Calculated properties

Within r2SCAN, MnW2Co3Pt3Ni3 (P-1, #2) is found to have a net spin moment of 0.74 μB/atom.
SrMgPdSi2 (F222, #22) was studied in PET-OMat-S (machine-learned potential), where its mean atomic volume equals 20.0 A^3/atom.